Formula, Space group, Case, Method, Remark, Result
reaction PtF6(g) + 2 NH3(g) → Pt(s) + N2(g) + 6 HF(g), -, -, rev-vdW-DF2, "this method missed its lab check, putting depositions too far uphill", electronic reaction energy -6.89 eV; reaction free energy with each gas at 1 bar (200 °C) -9.72 eV; reaction free energy with each gas at 1 bar (300 °C) -10.26 eV; reaction free energy with each gas at 1 bar (400 °C) -10.81 eV
rutile GeO2, P42/mnm, "Ar migration by the interstitial mechanism, path: the lowest for long-range travel along one line, charge 0", r²SCAN, not checked against measurements, lowest principal value of the saddle's elastic dipole less the ground state's orientation average (positive if it expands the crystal) -5.7 eV; middle principal value of the saddle's elastic dipole less the ground state's orientation average (positive if it expands the crystal) 2.0 eV; highest principal value of the saddle's elastic dipole less the ground state's orientation average (positive if it expands the crystal) 11.4 eV
one additional F atom incorporated in an amorphous Ta50N32O18 matrix, -, "in one cell, at the highest saddle of the easiest endless path, with nearby atoms O 2.14, Ta 2.20, O 2.33, O 2.34, Ta 2.35, Ta 2.41 Å away, without zero-point energy", r²SCAN, "not checked against measurements; a site's energy may be too low, if the glass itself settled; a cell of the glass isn't fully settled; the settled glass's own saddles weren't calculated, which makes the barrier unsure; a most stable site has a host atom moved to another place, and a lower one may have been missed; for H in metallic glasses such barriers are mostly above the measured ones; a learned potential made the glass", activation energy of diffusion 3.72 eV
β-Ga2O3(010) with a hydroxyl coverage of 5.8 terminal plus 5.8 bridging OH per nm², -, "reaction O-H* + Sn(NMe2)4 → O-Sn(NMe2)3* + HNMe2 (first ligand exchange), 1.37 nm² supercell", HSE06-D3(BJ)//r2SCAN+rVV10, r2SCAN+rVV10 missed its lab check on barriers; a lower path may exist, activation barrier (from the adsorbed state) 0.33 eV; transition-state energy (relative to the separated reactants) -1.12 eV; reverse barrier (from the adsorbed products) 0.53 eV
Al3Ni2, P-3m1, "vacancy-mediated migration of La, Al-substitutional, in a pair with V_Al, rich limits at Δμ_i = 0 or zero vacancy formation energy, whichever is reached first, without other compounds", PBEsol on r2SCAN geometries, the same calculation in r2SCAN missed its lab check; diffusion in real samples may be far faster, activation energy of diffusion with equilibrium vacancies (Ni-rich) 1.84 eV; activation energy of diffusion with equilibrium vacancies (Al-rich) 2.88 eV
bond-breaking step SiH3SiH* → SiH3* + SiH* on the Mo/Si-terminated (110) slab of tetragonal MoSi2, -, -, r2SCAN+rVV10//rev-vdW-DF2, not checked against measurements, reaction energy (each species adsorbed separately) 0.12 eV
"m-HfO2(-111) surface, modified from bare by replacing O with 2 Br (3.1 nm⁻²)", -, "recoil ejection of HfBr from the surface, collective outward-normal kick to HfBr including bridging ligands, 4 Hf-O, 1 Hf-Br and 1 Br-Hf surface bonds, Hf 2.50 Å below the highest atom, 1.31 nm² cell, 0 K", r2SCAN molecular dynamics, "not checked against measurements; may be off, as the trajectory didn't conserve energy well; it probably has to squeeze past another atom; the threshold for a recoil of one of its atoms alone could be quite different", threshold recoil energy (at which the Hf leaves as HfBrO2) 26.4 eV
"α-Al2O3(0001) (hydroxylated, bridging OH: 15.3 nm⁻²)", -, "band of the Al-O stretch of OH bonded to two Al (mixed with the bend of OH bonded to two Al; one mode per cell) at the reacting site after the step O-H* + (O)2HfCl2* → (O)3HfCl* + HCl (earlier: HfCl4 binds at O-H and loses Cl as HCl, then the grafted group loses Cl as HCl to another O-H), cell area 1.4 nm²", r2SCAN+rVV10, "not checked against measurements; the product may have lower forms; less sure, as it couples to atoms that were held", "infrared intensity (per cell, field normal to the surface) 22 km/mol"
two-step thermal ALD cycle Ni(dmap)2 → O2 depositing Ni on Ni(111), -, "doses: 10 Pa for 2 s then 100 Pa for 10 s, with 5 s purges, dmap: 1-dimethylamino-2-propoxide", a mean-field microkinetic model on optB88-vdW//rev-vdW-DF2 (worse than guessing on published processes), "this model missed its lab check; the growth of metal is probably false, as such processes give oxides; the model has no sink for the precursor's carbon, so any that stays limits growth; saturation is unsure, as dense layers rebuild the surface; unlimited, CVD-like growth from an endless supply of gas, with solid C favoured", net Ni growth per cycle (300 °C) 51 atoms/nm²; net Ni growth per cycle (400 °C) 87 atoms/nm²
amorphous InGaZnO4, -, "Ga atom (bonded to 4 O; 3.89 Å from the defect) at an O vacancy holding one H (charge -1; as H on metal; the missing O was bonded to 3 In and 1 Zn; nearest metals In at 2.1 Å, In at 2.1 Å, In at 2.4 Å, Zn at 2.4 Å and Zn at 3.0 Å)", r²SCAN, "not checked against measurements; a learned potential made the glass; it may ionize in a larger cell; metals trap two of the electrons, and in HSE06 such forms are almost never as stable as charge +1; without the cell's charged background, about 0.2 eV higher per unit of positive charge; with the core hole its sign may differ", initial-state Ga 1s binding-energy shift (relative to its element's mean in the defect-free film) -0.03 eV; initial-state Ga 1s binding-energy shift (relative to the same atom without the defect) -0.12 eV
diffusion of the Ti self-interstitial along the Σ13 (510)[001] symmetric tilt grain boundary in rock-salt TiN, -, -, PBEsol, not checked against measurements, segregation energy from the same defect in bulk TiN (negative if bound) -8.97 eV
"bare CoSi2(111), ending in a Si-Co-Si trilayer", -, "ordered monolayer of the carboxylic acid C19H38O2 (R-COOH → RCOO* + ½ H2, R = octadecyl), 3.28 molecules per nm², 2 per cell", rev-vdW-DF2, not checked against measurements, "reaction energy per molecule (from the uncoated surface and the gas, negative if favourable) -2.39 eV; reaction energy per area (from the uncoated surface and the gas, negative if favourable) -7.9 eV/nm²; work function of the uncoated surface 5.32 eV"